Simulation summary

RbLiCdS2 (C2/m) / DFT (PBEsol) / formation energy: -1.06 eV atom⁻¹
Bi2 Hf1 O6 Sr1 (R3, No. 146) / r2SCAN meta-GGA / formation energy: -2.43 eV atom⁻¹
Ag1 Br6 Fr2 La1 (Fm-3m, No. 225), Cl-on-Br substitution, 1-in-18 replacement / HSE06 hybrid DFT / calculated max. energy gap near E_F: 4.551 eV / calculated highest occupied to lowest unoccupied eigenvalue gap: 4.551 eV
Mg2 Ni1 Si1 (P63/mmc, No. 194), (11-20)-oriented surface, slab thickness = 10.2 Å / PET-OMat-S (machine-learned potential) / E_surf: 1.12 J m-2